Compound  Space group  System  Method  Remark  Result
SrCa2Zn9  R-3m  -  SG4  -  formation energy from the elements -0.22 eV/atom
NiSbAs  Pmn2_1  Ni_{As}⁰, 24-atom cell  SOGGA  -  N(E) within ~0.4 eV of E_F 0.470 states/eV per atom
Heusler TiPd2Al  -  (110) surface, 6.6 Å film  EAM (force field)  -  surface energy 1.32 J/m2
KMnO4  Pnma  (001) surface, 7.4 Å film  HSE  -  ionisation energy 8.72 eV
NaLiBe2P2  P-3m1  Au_{Be}, 1 in 8  r²SCAN+rVV10  -  calculated widest DOS gap near the Fermi level E_F 0.860 eV; calculated electronic gap between occupied and empty levels 0.000 eV
ScTiNi  P-62m  Hf substituting for Ti, 1 in 9  AM05  doubtful: it includes the strain energy of another functional's geometry  substitution energy E_sub 0.05 eV
SrZn2  P6/mmm  -  GGA-PBEsol  -  N(E) within ~0.2 eV of E_F 0.723 states/eV per atom; average v_F 5.828 10⁵ m/s
Mo5Ir4Rh  P4/mmm  (110) surface, 3.9 Å film  HSE  -  workfunction 4.52 eV